First-principles data

## monoclinic ZrO2 in P21/c, W on Zr's site, charge -1, spin 3/2, about C1 symmetry, nucleus: Zr with 7 O at 2.05 to 2.27 Å, 3.18 Å from the atom with the most spin
DD-PBE0 on HSE06 geometries results
remark: hardly checked against measurements for such a metal; the isotropic part lacks core polarization
⁹¹Zr anisotropic hyperfine coupling constant b (A∥ = a + 2b): -0.23 MHz

## HfZrO4 in Pc, F on O's site next to Ti on Hf's site, polar orthorhombic phase, Hf and Zr in alternate (001) planes, charge -1, spin 1, on the O site with 2 Hf and 1 Zr at a mean 2.11 Å, about C1 symmetry, nucleus: Zr with 7 O at 2.05 to 2.26 Å, 3.89 Å from the atom with the most spin
PBEsol on HSE06 geometries results
remark: hardly checked against measurements for such a metal; the isotropic part lacks core polarization
⁹¹Zr anisotropic hyperfine coupling constant b (A∥ = a + 2b): -0.31 MHz